Simulation summary

HSE06 run on orthorhombic Nb6WAl in Cmmm finished: formation energy = -0.13 eV per atom
LDA run on rhombohedral LiScSnPbO6 in R3 (remark: doubtful: it includes the strain energy of another functional's geometry) finished: formation energy = -2.30 eV per atom
HSE06 run on Rh2Cd3In in Fmmm finished: formation energy = -0.36 eV per atom
LDA run on tetragonal Ba4ZnAl in P4/mmm finished: formation energy = -0.13 eV per atom